Calculated properties

Compound	Space group	Theory	Remark	E<sub>f</sub> [eV/atom]
Nb2VAu2	I4/mmm	r²SCAN	-	-0.15
Ru<sub>2</sub>Co<sub>4</sub>NiPtAl<sub>8</sub>	I4/mmm, No. 139	r²SCAN	-	-0.67
IrCoGe<sub>2</sub>	Fm-3m, No. 225	SCAN+rVV10	doubtful: it includes the strain energy of another functional's geometry	-0.12
Au<sub>6</sub>Cu<sub>5</sub>In	P2/m, No. 10	HSE06	doubtful: it includes the strain energy of another functional's geometry	-0.10
PdCu<sub>5</sub>	Cmmm, No. 65	PBEsol	-	-0.06
Ta<sub>2</sub>MoN<sub>3</sub>	P-62m, No. 189	r2SCAN+SOC	-	-1.04
ordered GaP<sub>0.8</sub>Sb<sub>0.2</sub>	Cm, No. 8	SevenNet-0 (machine-learned potential)	-	-0.35
Ba<sub>3</sub>Pd<sub>3</sub>GaSi<sub>2</sub>Ge<sub>6</sub>	Fmm2, No. 42	PET-OMAD-S (machine-learned potential)	-	-0.60
WMoSSe3	Pmc21	LDA	doubtful: it includes the strain energy of another functional's geometry	-0.73
Li3PrSb2	P-3m1	PBEsol	-	-0.83
Ga2Al3AsSb4	Cm	LDA	doubtful: it includes the strain energy of another functional's geometry	-0.16
Cu2HPS4	P1	PBEsol	-	-0.27
tetragonal rubidium strontium chloride (RbSrCl3)	P4/mbm	HSE06	-	-2.41
CaPdAs<sub>2</sub>	Cmcm, No. 63	optB88-vdW	doubtful: it includes the strain energy of another functional's geometry	-0.67
Rb2PdF3Cl	Amm2	HSE06	-	-2.12
Fe6In2B	P-62m	r²SCAN	-	0.06
Ta<sub>3</sub>Si<sub>5</sub>C<sub>8</sub>	P3m1, No. 156	r2SCAN-L	doubtful: it includes the strain energy of another functional's geometry	-0.03
Ni6Cu4AlGa	C2/m	PBEsol	-	-0.21
Ti2Ge	I4/mmm	PET-OMat-S (machine-learned potential)	-	-0.60
Hf<sub>3</sub>TiRh<sub>4</sub>Si<sub>4</sub>	Pm, No. 6	PET-OMat-S (machine-learned potential)	-	-1.05
W<sub>2</sub>SnS<sub>4</sub>Se<sub>2</sub>	Cm, No. 8	r2SCAN+D3(BJ)	-	-0.52
Cu<sub>3</sub>AgZn<sub>2</sub>Si<sub>2</sub>S<sub>8</sub>	C2, No. 5	r²SCAN	-	-0.66
Ti<sub>4</sub>CuBi<sub>2</sub>	I4/mcm, No. 140	LDA	doubtful: it includes the strain energy of another functional's geometry	-0.20
MnFeIr4Ga8	C2/m	r²SCAN	-	-0.44